Simulation summary

compound  space group  system  method  E$_{vac}$ − E$_{F}$ [eV]
(10$\bar{1}$1)-oriented UHg$_{2}$ surface  No. 191  9.8 Å thick  rVV10  4.16
(1 1 0)-oriented Hf$_{2}$Ru surface  No. 123  9.1 Å thick  vdW-DF-cx  4.26
Rh$_{2}$In$_{3}$  -  (0001)-cut slab, ~11 Å thick  r²SCAN  4.39
(0 0 1)-oriented SrLa$_{5}$In$_{6}$ surface  No. 71  8.3 Å thick  r²SCAN  3.32
IrCo  Pnma  (100) surface, 9.1 Å film  PBEsol  5.23
(0 0 1)-oriented Sr$_{2}$Ga$_{3}$ surface  No. 63  6.5 Å thick  HSE06  2.88
(1 0 0)-oriented Sr$_{3}$AsBi surface  No. 59  4.8 Å thick  LDA  3.09
(0 0 1)-oriented MoNi$_{2}$ surface  No. 63  6.2 Å thick  MS1  4.87
IrPTe  Pmn21  (010) surface, 19.6 Å film  TPSS  4.74
Li  -  (0001) film, about 15 Å thick, with Mg for the outermost Li  PBEsol  3.94
(1 0 0)-oriented Y$_{2}$RhSi$_{2}$ surface  No. 127  6.5 Å thick  PBEsol  3.51
(0 0 1)-oriented Ir$_{5}$Rh$_{4}$ surface  No. 71  17.1 Å thick  r2SCAN+D3(BJ)-ATM+SOC  5.44